{"compound": "RhY3Zn", "space_group": "Fmmm, #69", "method": "r2SCAN", "energy of formation [eV per atom]": -0.5}
{"compound": "Cd2La2O2PSb", "space_group": "P4mm, #99", "method": "r²SCAN shifted to the HSE06 gap", "calculated onset above band gap [eV]": 0.48, "onset of direct absorption at 10 per μm [eV]": 2.49, "direct absorption at 589 nm [per μm]": 1.7, "efficiency of an ideal solar cell 0.5 μm thick by direct absorption [%]": 22.8}